Computed values

- ordered Mg₀.₅Zn₀.₅SnO₃ (R3), bismuth atom occupying a tin lattice site (site 2 of 2), 1 in every 8 substituted: PBE+D3(BJ) (remark: doubtful: it includes the strain energy of another functional's geometry) substitution energy 2.8 eV